Calculated properties

Calculations on aqueous Si-Ge scission with OH⁻ as the etching species (SiH2(GeH3)-GeH3 cluster for SiGe) (4 further explicit waters, etchant at 1 mol/L, associative path) with ωB97M-V/C-PCM//B3LYP-D4 (remark: this method missed its lab check; no saddle was found, so a constrained structure stands in for it) yield a G_rel(TS2) at 25 °C (Si–Ge bond rupture, isolated reactants = 0) of 34.9 kJ mol⁻¹.
Calculations on the aqueous HF + H3PO4 etch step that breaks the Si-N bond of the SiCN model cluster Si(CH3)2(NH2)-NHSiH3 (3 further explicit waters, etchant at 1 mol/L, its parts already together, associative path) with ωB97M-V/C-PCM//B3LYP-D4 (remark: this method missed its lab check; in ωB97M-V/SMD it lies below a neighboring minimum, so is no barrier from that side) yield a free energy of the hydrogen-transfer transition state TS2 with respect to the isolated reactants at 25 °C of -13.5 kJ mol⁻¹.